Calculated properties

SnSr2S3 [#15]
functional: PBEsol+D3
hole conductivity effective mass (directional harmonic mean): 0.917 m_0

C7H3F2N [#11]
functional: rVV10
lowest optical phonon frequency at Γ (imaginary shown as negative): 39.81 cm-1

AlPt2Cr [#123], at the lattice parameters of CrPt2Ga
functional: LDA
density of states within about 0.4 eV of the Fermi energy: 0.560 states/eV per atom
largest single-site spin moment (m_max): 3.155 μB

Re4V3Si [#47]
functional: PBEsol
V/N: 13.4 Å³/atom